crystal; symmetry; case; theory; remark; substitution energy [eV]
NaInP; C2/m, #12; Ge_P center, 1 out of 12; GGA-PBEsol; -; 1.03
molybdenum mononitride; P6₃/mmc, #194; Ge_Mo center (site 1 of 2), 1 out of 16; AM05; doubtful: it includes the strain energy of another functional's geometry; 3.19
Mg₂Y₃Au₃In; Cm, #8; Pd_Au center (next to 2 In, 4 Mg and 3 Y), 1 out of 9; HSE; -; -0.24
Mg2Ni3B; R-3m; Pt substituting for Ni, 1 in 12; HSE; -; -1.14
In4As3Sb; I-42m; Sn substituting for As (site 2 of 2), 1 in 12; GGA-PBEsol; -; 1.03
MgCdZn6S8; P-42m; Bi substituting for Zn (site 1 of 3), 1 in 12; MACE-MPA-0+D3(BJ) (machine-learned potential); -; 2.21
PdTaF₆; -; Cl_F center (site 1 of 2) in a sheet, 1 out of 24; vdW-DF3-opt1; doubtful: it includes the strain energy of another functional's geometry; 1.71
HfRhPtAl; I4̄m2, #119; Sc_Hf center, 1 out of 8; PET-OMAD-S (machine-learned potential); -; -0.41
Li2ZnSi; P-3m1; Ga substituting for Zn, 1 in 18; BEEF-vdW; doubtful; 0.20
tetragonal K3NbO8; #121; rubidium-on-potassium substitution (8-fold site), 1 in 12; PET-OMat-S (machine-learned potential); -; 0.08
KMo₂O₂Cl₇; C2/c, #15; Se_Cl center (site 4 of 4), 1 out of 14; GGA-PBEsol; -; 1.54
Y2Co4GaGe3; P-4m2; In substituting for Ga, 1 in 4; HSE; -; 1.13